ωB97M-V/SMD//B3LYP-D4 with no outer waters gives the aqueous [TeO(C2H5NO2)(OH)2] complex (seesaw, singlet, ligand bound by 1 carboxyl O, protonated at amine N; ligand, in any protonation state: glycinate) an intrinsic atomic orbital charge on Te of 2.06 e, an intrinsic atomic orbital charge on the glycinate ligand of 0.02 e, a mean intrinsic atomic orbital charge per hydroxide ligand of -0.50 e, an intrinsic atomic orbital charge on the oxo ligand of -1.07 e and an intrinsic atomic orbital charge on the most positive H of 0.406 e.